| crystal | symmetry | system | functional | result |
|---|---|---|---|---|
| Ga2O3 | Pnma | - | r²SCAN+D3(BJ) | maximum first-shell Ga–neighbour separation r_max 1.974 angstrom |
| AlAs4GaInSc | Pm | at 0.5 GPa | r2SCAN | maximum first-shell Ga–neighbour separation r_max 2.484 angstrom; volume strain ε_V -0.740 % |
| Br2GaI | C2/m | at 4 GPa | r²SCAN+D3(BJ) | maximum first-shell Ga–neighbour separation r_max 2.452 angstrom; volume strain ε_V -19.89 % |
| monoclinic Ga2S3 | Cc | +3.6% biaxial strain in the (001) plane | HSE06 | maximum first-shell Ga–neighbour separation r_max 2.362 angstrom; strain along the (001) plane normal -0.996 % |
| AgAs2CuGa4Te4 | C222 | at 8 GPa | HSE06 | maximum first-shell Ga–neighbour separation r_max 2.555 angstrom; volume strain ε_V -10.62 % |
| Ga2Sn4BiAs | Aem2 | +3.6% biaxial strain in the (001) plane | r2SCAN | maximum first-shell Ga–neighbour separation r_max 2.727 angstrom; strain along the (001) plane normal -3.649 % |
| Ga3Sc2 | Immm | +1.5% biaxial strain in the (100) plane | r2SCAN | maximum first-shell Ga–neighbour separation r_max 2.541 angstrom; strain along the (100) plane normal -1.008 % |
| Al4GaNP4 | Imm2 | -1% uniaxial strain along [001] | r2SCAN | maximum first-shell Ga–neighbour separation r_max 2.353 angstrom; average strain perpendicular to the loading direction 0.332 % |